DFT results

According to PBE+D3(BJ), Sn2S3Se (P3m1) (biaxial ε∥ = -0.5%, (0001) plane) has a computed lowest direct bandgap of 1.039 eV.
According to LDA, In6PAs3Sb2 (Cm) has an average volume per atom of 24.0 A^3/atom.
According to PBE, SrPbHf2O6 (P4/mmm) has a Hill shear modulus of 91.14 GPa, a Young's modulus (Voigt–Reuss–Hill average) of 230.1 GPa, a single-crystal elastic constant C11 of 323.9 GPa, a single-crystal elastic constant C12 of 80.28 GPa and a single-crystal elastic constant C13 of 80.20 GPa.
At the RPBE level, HfZr3C4 (Pm-3m) (biaxial ε∥ = -1.2%, (110) plane) shows a computed energy band gap of 0.00 eV.